Simulation summary

crystal & space group & case & functional & remark & E − E(C222 order, 67% unlike pairs) [meV atom⁻¹] \\
\hline
TiSi$_{2}$O$_{6}$ & No. 21 & P2 ordering, 33% unlike pairs & AM05+U & doubtful: it includes the strain energy of another functional's geometry & 16.91 \\